Simulation summary

| Crystal | Symmetry | System | Functional | Remark | Q_Bader(Ta), q = +5 [e] | Q_Bader(Ta), q = 0 [e] | Q_Bader(Ta), q = -1 [e] | Q_Bader(Ta), q = -2 [e] | Q_Bader(Ta), q = -3 [e] | Q_Bader(Ta), q = -5 [e] |
|---|---|---|---|---|---|---|---|---|---|---|
| wurtzite BeO | P6₃mc | Ta interstitial | r²SCAN | this charge state isn't settled; may be far off, from a poor partition | 2.94 | 0.39 | -0.71 | -1.38 | -2.06 | -3.12 |